Calculations on Cs3RbNi2Bi4 (Amm2) with r2SCAN meta-GGA yield a mean separation ⟨d⟩ between rubidium and its 2 closest neighbors of 3.294 angstrom.